Task: estimate the r²SCAN result for Sn on Hf's site next to interstitial Li in monoclinic HfO2 [P21/c] (charge -1) (remark: such values missed their lab check).
Answer: initial-state O 1s core-level shift ΔEB with respect to the perfect crystal for the atom at 3.0 Å from the defect centre -0.25 eV, initial-state O 1s core-level shift ΔEB with respect to the perfect crystal for the atom at 3.1 Å from the defect centre -0.02 eV, initial-state O 1s core-level shift ΔEB with respect to the perfect crystal for the atom at 3.3 Å from the defect centre -0.21 eV, initial-state O 1s core-level shift ΔEB with respect to the perfect crystal for the atom at 3.4 Å from the defect centre -0.41 eV and initial-state O 1s core-level shift ΔEB with respect to the perfect crystal for the atom at 5.7 Å from the defect centre -0.37 eV